Simulation summary

compound  space group  system  theory  remark  result
W2Cr3Sc  Cm  -  PBEsol  -  formation energy from the elements 0.2 eV per atom
GeSiC3  Cm  -  SCAN+rVV10  -  average DOS within approximately ±0.4 eV of the Fermi level 0.129 states/eV per atom
Ga3NiRh2Hf3  P-62m  (10-10) surface plane, 12.3 Å thick film  SOGGA  doubtful: it includes the strain energy of another functional's geometry  specific surface energy 2.4 J/m^2
Y3RhZn2  P4/mmm  -  r2SCAN  -  average DOS within approximately ±0.4 eV of the Fermi level 0.634 states/eV per atom
CsTlTe  P3m1  (11-20) surface, 9.9 Å film  r2SCAN+SOC  -  calculated bandgap energy 1.5 eV
SrRbCl2Br  P4/mbm  (100) surface plane, 11.4 Å thick film  HSE06  -  mean nearest-neighbour distance 2.983 Å; distance between the top and bottom atomic planes of the slab 10.39 Å; smallest interatomic separation 2.748 Å
indium orthophosphate (InPO4)  I4_1/amd  Cd_In, 1 in every 6 substituted  r2SCAN+D3(BJ)-ATM  -  net spin magnetisation per cell 1 Bohr magnetons; maximum local spin moment 0.082 Bohr magnetons
cubic dicalcium stannide  -  (110) surface plane, 10.6 Å thick film  PBEsol  -  E_vac − E_VBM 3.5 eV
ordered AlP0.8As0.2  Cm  (010) surface plane, 7.8 Å thick film  HISS  -  calculated E_g^dir 2.560 eV
Ba2PdAu3Ga4  P-4m2  neutral Ga vacancy (site 1 of 3), 30-atom cell  r2SCAN+SOC  -  average DOS within approximately ±0.4 eV of the Fermi level 0.521 states/eV per atom
ZnCa2NAs  P2_1/m  (010) surface plane, 5.7 Å thick film  N12  -  E_vac − E_VBM 3.6 eV
perovskite CrInO3  -  (001) surface plane, 10.3 Å thick film  PBEsol  not the ground state; doubtful: the k-mesh, or the interpolation on it, may be too coarse  net magnetic moment μ 0.6 μ_B/atom